DFT results

Formula	Space group	Method	Result
TmY2N3	P-3m1	r2SCAN shifted to the HSE06 gap	refractive index at long wavelengths 2.88; electronic permittivity 8.31; refractive index at 589 nm 3.07; birefringence at long wavelengths 0.002; birefringence at 589 nm 0.003; onset of direct absorption at 1 per μm 1.56 eV
LiCuRuF6	Pc	r2SCAN shifted to the HSE06 gap	refractive index at long wavelengths 2.02; electronic permittivity 4.10; refractive index at 589 nm 2.93; birefringence at long wavelengths 0.286; birefringence at 589 nm 0.939; onset of direct absorption at 1 per μm 2.17 eV
FeBr3	R-3	r2SCAN+U+rVV10 shifted to the HSE06 gap	refractive index at long wavelengths 2.32; electronic permittivity 5.37; refractive index at 589 nm 2.74; birefringence at long wavelengths 0.121; birefringence at 589 nm 0.311; onset of direct absorption at 1 per μm 2.36 eV
ordered Rb0.5K0.5Se	P-62m	r2SCAN+rVV10 shifted to the HSE06 gap	refractive index at long wavelengths 1.91; electronic permittivity 3.63; refractive index at 589 nm 1.99; birefringence at long wavelengths 0.384; birefringence at 589 nm 0.459; onset of direct absorption at 1 per μm 3.98 eV
Ba2SeO5	I4mm	r2SCAN shifted to the HSE06 gap	refractive index at long wavelengths 1.80; electronic permittivity 3.23; refractive index at 589 nm 1.82; birefringence at long wavelengths 0.061; birefringence at 589 nm 0.068; Abbe number 44
KNa3Ag2P2	Pm	r2SCAN shifted to the HSE06 gap	refractive index at long wavelengths 2.82; electronic permittivity 7.93; refractive index at 589 nm 3.53; birefringence at long wavelengths 0.652; birefringence at 589 nm 1.580; onset of direct absorption at 1 per μm 1.79 eV
Sr2Fe2OSe2F2	I4/mmm	r2SCAN shifted to the HSE06 gap	refractive index at long wavelengths 2.12; electronic permittivity 4.49; refractive index at 589 nm 2.19; birefringence at long wavelengths 0.159; birefringence at 589 nm 0.203; Abbe number 18
CrHfF6	I4/mmm	r2SCAN+U shifted to the HSE06 gap	refractive index at long wavelengths 1.42; electronic permittivity 2.01; refractive index at 589 nm 1.43; birefringence at long wavelengths 0.007; birefringence at 589 nm 0.007; Abbe number 68
Ca2AlVO5	Cm	r2SCAN+U shifted to the HSE06 gap	refractive index at long wavelengths 1.95; electronic permittivity 3.81; refractive index at 589 nm 2.08; birefringence at long wavelengths 0.319; birefringence at 589 nm 0.574; onset of direct absorption at 1 per μm 2.78 eV
MgCrV(PO4)2F2	P1	r2SCAN+U shifted to the HSE06 gap	refractive index at long wavelengths 1.70; electronic permittivity 2.88; refractive index at 589 nm 1.72; birefringence at long wavelengths 0.083; birefringence at 589 nm 0.093; Abbe number 39
Y6O5F8	P1	r2SCAN shifted to the HSE06 gap	refractive index at long wavelengths 1.73; electronic permittivity 2.98; refractive index at 589 nm 1.74; birefringence at long wavelengths 0.041; birefringence at 589 nm 0.044; Abbe number 62
aleksite (PbBi2Te2S2)	-	r2SCAN+rVV10 shifted to the HSE06 gap	refractive index at long wavelengths 4.08; electronic permittivity 16.6; refractive index at 589 nm 5.58; birefringence at long wavelengths 0.215; birefringence at 589 nm 1.189; onset of direct absorption at 1 per μm 1.30 eV